Calculated properties

SiO₂(101) (α-cristobalite, 4.9 single silanols/nm²), loss peak (mostly the O-C stretch of CH3 bonded to O) in the infrared difference spectrum (after less before, reacting groups only, field normal to the surface, 20 cm-1 line width) of the step O-Hf(OMe)3* + H2S → O-Hf(OMe)2(SH)* + MeOH (earlier: Hf(OMe)4 monomer binds at O-H and loses OMe as MeOH), lateral cell size 1.6 nm² by r2SCAN+rVV10 (remark: not checked against measurements; the product may have lower forms) => loss of infrared intensity per cell, expressed as that of a single line of equal height 93 km/mol
β-gallium(III) oxide (space group C2/m, no. 12), substitutional K on the Ga site (K_{Ga}), 1×10²⁰ defects per cm³ on octahedral gallium sites, each of charge -2, ignoring scattering by free electrons and holes by HSE06 (partly with r2SCAN force constants) + T-matrix and Boltzmann transport (remark: the same calculation in r2SCAN missed its lab check on dopants that give free carriers) => mean phonon-defect scattering rate τ⁻¹ at 1.5 THz from the mass perturbation VM alone 0.076 ns⁻¹, mean phonon-defect scattering rate τ⁻¹ at 2 THz from the mass perturbation VM alone 0.27 ns⁻¹, mean phonon-defect scattering rate τ⁻¹ at 3 THz from the mass perturbation VM alone 1.3 ns⁻¹, mean phonon-defect scattering rate τ⁻¹ at 4 THz from the mass perturbation VM alone 8.4 ns⁻¹, mean phonon-defect scattering rate τ⁻¹ at 6 THz from the mass perturbation VM alone 25 ns⁻¹
Y at the Σ3 (110) twist grain boundary in bcc Mo, one solute atom per 0.84 nm² by r²SCAN (remark: not checked against measurements) => FS segregation energy with the solute in its most stable site on either fracture surface, substitutional site in bulk Mo as zero (negative = bound) -2.71 eV
amorphous In-Ga-O with In:Ga = 1:2, O atom (bonded to 1 In and 2 Ga; 3.88 Å from the defect) (the higher in shift of 2 such) at an O vacancy holding two H (charge +2; as one H on metal and a hydroxyl; the missing O was bonded to 2 Ga; nearest metals Ga at 1.8 Å, Ga at 2.0 Å, Ga at 2.7 Å, In at 3.3 Å and In at 3.5 Å) by r²SCAN (remark: not checked against measurements; a learned potential made the glass; without the cell's charged background, about 0.2 eV higher per unit of positive charge; with the core hole its sign may differ) => O 1s binding energy shift in the initial-state approximation, relative to the O mean in the pristine film 0.30 eV, O 1s binding energy shift in the initial-state approximation, relative to the same atom without the defect -0.04 eV
cubic scandium mononitride (ScN) (space group Fm3̄m, no. 225), [111] tensile deformation with full transverse and shear relaxation by r²SCAN (remark: past the first instability in r2SCAN) => transverse strain along [11̄0] at 40% tensile strain -0.1 %, transverse strain along [11̄0] at 42.5% tensile strain 0.1 %, transverse strain along [11̄0] at 45% tensile strain -0.1 %
amorphous In-Ga-O with In:Ga = 2:1, O atom (bonded to 3 In at 2.11 to 2.15 Å), defect-free quenched configuration #7 by r2SCAN with semicore states (remark: such values missed their lab check; a learned potential made the glass) => ¹⁷O NMR quadrupolar coupling parameter C_Q 4.97 MHz
AlH(CH₃)₂Cl(ads) → AlH(CH₃)Cl(ads) + CH₃(ads) on Al/Cu-terminated θ CuAl₂(101) by rev-vdW-DF2 (remark: this method puts whole depositions too far uphill; a bond is so stretched that an adsorbate may be little more than its pieces) => ΔE of reaction with adsorbates at infinite separation -0.06 eV
amorphous Ga-Zn oxide (Ga:Zn = 2:1), Zn atom (bonded to 4 O at 1.94 to 2.07 Å), defect-free, quenched sample 4 by LAK on r2SCAN geometries (remark: such values missed their lab check; a learned potential made the glass) => C_Q(⁶⁷Zn) 25.7 MHz
In-Ga-Zn oxide (amorphous, 2:3:1 metal atomic ratio), O atom (bonded to 3 In and 1 Ga; 3.52 Å from the defect) at an O vacancy holding one H (charge -1; as H on metal; the missing O was bonded to 1 In and 2 Ga; nearest metals In at 1.8 Å, Ga at 1.8 Å, Ga at 2.4 Å, Zn at 2.8 Å and In at 2.9 Å) by r²SCAN (remark: such values missed their lab check; a learned potential made the glass; metals trap two of the electrons, and in HSE06 such forms are almost never as stable as charge +1) => ¹⁷O NMR quadrupolar coupling parameter C_Q 2.69 MHz, electric-field-gradient (EFG) asymmetry η 0.79
amorphous hydrogenated silicon with 10 at.% hydrogen content (simulated as H₁₂Si₁₀₈), reaction Si-H + NH3 → Si-NH2 + H2 of one molecule with one Si-H bond, at a 1.5 Å bond chosen as representative, where the Si under attack has one H neighbor at 1.50 Å and three Si at 2.30, 2.32 and 2.32 Å, and the leaving H is bound to 1 Si by r2SCAN on r2SCAN+rVV10 geometries (remark: barely checked against measurements; a learned potential made the glass; some cells of the glass have a lower form; probably about 0.2 eV too low, to judge by coupled cluster on molecules; the highest of 2 saddles) => relative TS energy ΔETS (w.r.t. the gas-phase reactant and guest-free glass) 1.32 eV
tetragonal Ru₂Al₃ (space group I4/mmm, no. 139), substitutional Bi on the Ru site (Bi_{Ru}) by RPBE on r2SCAN geometries (remark: not checked against measurements) => heat of solution of bismuth (references: bulk Bi and bulk Ru) 4.25 eV
solid Pb(C6H12NS2)2 (C6H12NS2 has SMILES CCN(C(=S)[S-])C(C)C), C2/c phase, molecular solid, 2 formula units in each primitive cell by r2SCAN+rVV10//rev-vdW-DF2 (remark: the same calculation in rev-vdW-DF2 missed its lab check on differences between like compounds; melting and decomposition are ignored; a very soft mode may overstate the entropy and pressure) => log10 vapour pressure (Pa) at 25 °C -11.5, log10 vapour pressure (Pa) at 225 °C 0.5, log10 vapour pressure (Pa) at 275 °C 2.1, log10 vapour pressure (Pa) at 325 °C 3.4, temperature for a sublimation pressure of 1 Torr 549 K
cubic rhodium aluminide (RhAl) (space group Pm3̄m, no. 221), freestanding 5.05-nm-thick (110)-oriented thin film, number of atomic layers N = 24 by PBEsol on rescaled r2SCAN geometries (remark: not checked against measurements) => energy ΔE above the bulk crystalline phase (T = 0 K) 0.065 eV atom⁻¹, (E − E_bulk)/A at 0 K (A the nominal surface area) 2.01 J/m2
silicon (100) surface (2×1) whose dimers each carry one hydrogen atom and one OH group, with all the groups on the same side of the row, intact adsorbed TiBr4, coverage = 0.85/nm2 by r2SCAN on r2SCAN+rVV10 geometries (remark: the surface is metastable, as it has a lower form) => vacuum-level shift upon adsorption (vs. the adsorbate-free surface) 0.74 eV
In-Ga-Zn oxide (amorphous, 2:1:2 metal atomic ratio), O atom (bonded to 1 In, 1 Ga and 1 Zn; to 2 In, 1 Ga and 1 Zn without the defect; 2.38 Å from the defect) at an O vacancy (charge +2; the missing O was bonded to 2 In and 1 Zn; nearest metals In at 2.3 Å, Zn at 2.6 Å, Zn at 2.8 Å, In at 2.9 Å and Zn at 3.2 Å) by r²SCAN (remark: not checked against measurements; a learned potential made the glass; without the cell's charged background, about 0.2 eV higher per unit of positive charge; with the core hole its sign may differ) => O 1s binding energy shift in the initial-state approximation, relative to the O mean in the pristine film -0.13 eV, O 1s binding energy shift in the initial-state approximation, relative to the same atom without the defect -0.18 eV
breakdown of CHCHCH already adsorbed on cobalt (0001) into C₂H₂* and CH* by rev-vdW-DF2 (remark: the saddle has no imaginary mode on a rigid slab; DFT didn't follow the whole path) => C–C distance at the transition state (breaking bond) 1.97 Å, Bader charge on the adsorbate in the transition state (net) -1.06 e, zero-point energy correction to the forward activation energy -0.06 eV